First-principles data

r2SCAN meta-GGA predicts that a thin film exposing the (10-10) face of MgPdGa (thickness: approx. 8 Å, indexing: ordered cell, substitution: Al for outermost Ga) has a mean density of states in a window of roughly ±0.2 eV centred on EF of 0.410 states/eV per atom.
r2SCAN+SOC predicts that tetragonal Ag3Cu (space group P4/nmm) has a mean density of states in a window of roughly ±0.2 eV centred on EF of 0.277 states/eV per atom.